DFT results

According to PBEsol ΔSCF on r²SCAN+rVV10 geometries, a surface Co atom (bonded to 9 Co, and to Cl of the adsorbate; 0.1 Å above the adsorbate-free surface's top heavy atom; one of 8 alike) beside the adsorbed product of the step TaCl5 → TaCl4* + Cl* on pristine Co(0001) (coverage 1.19 per nm²) (remark: its lab check passed, but had no case like this; its calibration, in a metal, may not carry over; the product may have lower forms; about the mean of a spin-split line) has a Co 2p3/2 binding energy (referenced to the Fermi level, calibrated to one measured line) of 778.13 eV.